DFT results

theta-Al2O3 (C2/m), Hf on Al's site next to a vacancy of Al, charge -1, spin 1/2, on the Al site with 4 O at a mean 1.77 Å and the Al site with 6 O at a mean 1.93 Å, about Cs symmetry, nucleus: O with 4 Al at 1.80 to 2.07 Å, 2.62 Å from the atom with the most spin, mean of 2 alike | HSE06 hybrid DFT | principal component of A(¹⁷O) with the smallest absolute value: -1.14 MHz | intermediate-magnitude principal value of the ¹⁷O hyperfine tensor: -1.19 MHz | ¹⁷O HFC principal value Aii (greatest in magnitude): -18.6 MHz | core-polarization contribution to the ¹⁷O isotropic hyperfine coupling constant: 4.48 MHz
ferroelectric orthorhombic hafnium dioxide, aluminum-on-hafnium substitution next to a scandium-on-hafnium substitution, charge -1, spin 1/2, about C1 symmetry, nucleus: O with 1 Sc at 2.04 Å and 2 Hf at 2.09 to 2.15 Å, 2.81 Å from the atom with the most spin | HSE06 hybrid DFT (remark: this charge is never the stable one; the electron may be partly the host's own) | principal component of A(¹⁷O) with the smallest absolute value: -1.66 MHz | intermediate-magnitude principal value of the ¹⁷O hyperfine tensor: -1.80 MHz | ¹⁷O HFC principal value Aii (greatest in magnitude): -19.5 MHz | core-polarization contribution to the ¹⁷O isotropic hyperfine coupling constant: 4.82 MHz
baddeleyite (zirconium oxide), strontium-on-zirconium substitution next to a tantalum-on-zirconium substitution, charge 0, spin 1/2, about C1 symmetry, nucleus: O with 2 Zr at 2.04 to 2.10 Å, 1 O at 2.09 Å and 1 Sr at 2.38 Å, with the most spin | HSE06 hybrid DFT (remark: this charge is never the stable one) | principal component of A(¹⁷O) with the smallest absolute value: 31.4 MHz | intermediate-magnitude principal value of the ¹⁷O hyperfine tensor: 33.1 MHz | ¹⁷O HFC principal value Aii (greatest in magnitude): -232 MHz | core-polarization contribution to the ¹⁷O isotropic hyperfine coupling constant: 76.2 MHz
cubic yttrium(III) oxide, germanium-on-yttrium substitution next to a nitrogen-on-oxygen substitution, charge +1, spin 1/2, on the Y site with 6 O at a mean 2.28 Å, about C1 symmetry, nucleus: O with 4 Y at 2.22 to 2.36 Å, 3.16 Å from the atom with the most spin | HSE06 hybrid DFT | principal component of A(¹⁷O) with the smallest absolute value: -2.32 MHz | intermediate-magnitude principal value of the ¹⁷O hyperfine tensor: -2.36 MHz | ¹⁷O HFC principal value Aii (greatest in magnitude): -11.6 MHz | core-polarization contribution to the ¹⁷O isotropic hyperfine coupling constant: 2.44 MHz
rutile TiO2 (P42/mnm), Ir on Ti's site, charge 0, spin 1/2, about C2h symmetry, nucleus: O with 3 Ti at 1.95 to 1.98 Å, 4.08 Å from the atom with the most spin, mean of 4 alike | HSE06 hybrid DFT | principal component of A(¹⁷O) with the smallest absolute value: 0.02 MHz | intermediate-magnitude principal value of the ¹⁷O hyperfine tensor: 0.05 MHz | ¹⁷O HFC principal value Aii (greatest in magnitude): -1.26 MHz | core-polarization contribution to the ¹⁷O isotropic hyperfine coupling constant: 0.25 MHz
low quartz (silicon dioxide), zirconium-on-silicon substitution next to sodium in an interstitial position, charge 0, spin 1/2, about C1 symmetry, nucleus: O with 1 Si at 1.59 Å, 1 Zr at 2.06 Å and 1 Na at 2.25 Å, 2.06 Å from the atom with the most spin | HSE06 hybrid DFT (remark: this charge is never the stable one) | principal component of A(¹⁷O) with the smallest absolute value: 0.66 MHz | intermediate-magnitude principal value of the ¹⁷O hyperfine tensor: 1.57 MHz | ¹⁷O HFC principal value Aii (greatest in magnitude): -9.56 MHz | core-polarization contribution to the ¹⁷O isotropic hyperfine coupling constant: 1.89 MHz